| formula | symmetry | functional | shear modulus [GPa] | Young's modulus [GPa] |
|---|---|---|---|---|
| Hf1 Sn1 Y1 | I4/mmm | r²SCAN | 45 | 114 |
| Ba2 Sb3 Sn1 | Pm | r2SCAN+rVV10 | 17 | 43 |
| Cd1 Mg1 S1 Te1 | P3m1 | r2SCAN+rVV10 | 16 | 42 |
| In5P3Te3 | Pmm2 | r2SCAN+rVV10 | 23 | 60 |